DFT results

- Ga2Mg6Sr [P4/mmm, #123], point defect Cd_Mg (site 1 of 3), site fraction 1/24: r2SCAN+rVV10 substitution energy E_sub -0.29 eV
- ordered In0.8Al0.2N [R3m, #160], point defect Se_N (site 5 of 5), site fraction 1/15: WC (remark: doubtful: it includes the strain energy of another functional's geometry) substitution energy E_sub 0.96 eV
- ordered PtS0.5Se1.5, point defect In_Pt (next to 6 Se) in a sheet, site fraction 1/12: PBEsol substitution energy E_sub 0.66 eV
- AsAuC2Ti4 [P-6m2, #187], point defect Cu_Au, site fraction 1/4: vdW-DF-cx (remark: doubtful: it includes the strain energy of another functional's geometry) substitution energy E_sub 1.08 eV